Calculated properties

Calculations on triclinic SrPd5Pt3TlSi8 [P1, no. 1] with r2SCAN meta-GGA yield a formation energy of -0.6 eV/atom.

With HSEsol, we obtain for tetragonal rubidium niobate [P4mm, no. 99] a formation energy of -2.6 eV/atom.

With r2SCAN meta-GGA, we obtain for hexagonal ThZr2 [P6/mmm, no. 191] a formation energy of 0.1 eV/atom.

With r2SCAN meta-GGA, we obtain for orthorhombic lanthanum tantalate [Pna2_1, no. 33] a formation energy of -3.5 eV/atom.